Simulation summary

NiPtCu6 in P4/mmm
functional: EAM (force field)
energy of mixing from PtCu3 and NiCu3 in the Pm-3m structure: 4.533 meV/atom